Simulation summary

1. RaMgAsH in P3m1: PET-MAD-S 1.6 (machine-learned potential) (remark: without LO-TO splitting) maximum zone-center phonon frequency (no LO-TO splitting) 1020 cm⁻¹
2. monoclinic Cd$_2$Hg$_2$S$_3$Se in Pm: GGA-PBEsol (remark: without LO-TO splitting) maximum zone-center phonon frequency (no LO-TO splitting) 281 cm⁻¹
3. orthorhombic Ir$_3$AgCu$_4$ in Pmm2: SevenNet-l3i5 (machine-learned potential) (remark: without LO-TO splitting) maximum zone-center phonon frequency (no LO-TO splitting) 217 cm⁻¹
4. tetragonal VNi in P4/mmm: MEAM (force field) (remark: without LO-TO splitting) maximum zone-center phonon frequency (no LO-TO splitting) 410 cm⁻¹